compound & space group & case & theory & result \\
\hline
GaAl7N8 & Cm & Bi on Al's site, an ordered alloy, on the 4b site with 4 N neighbours at a mean 1.89 Å & DD-RSH-CAM & nearest-neighbour distance d$_{NN}$ of Bi (neighbour: N), charge +2 2.06 angstrom; off-center displacement of Bi (charge state +2) 0.01 angstrom; nearest-neighbour distance d$_{NN}$ of Bi (neighbour: N), charge +1 2.15 angstrom; off-center displacement of Bi (charge state +1) 0.02 angstrom; nearest-neighbour distance d$_{NN}$ of Bi (neighbour: N), charge 0 2.20 angstrom; off-center displacement of Bi (charge state 0) 0.09 angstrom \\
Al7BN8 & Cm & Bi on Al's site, an ordered alloy, on the 4b site with 4 N neighbours at a mean 1.88 Å & r2SCAN & nearest-neighbour distance d$_{NN}$ of Bi (neighbour: N), charge -2 2.19 angstrom; off-center displacement of Bi (charge state -2) 0.26 angstrom \\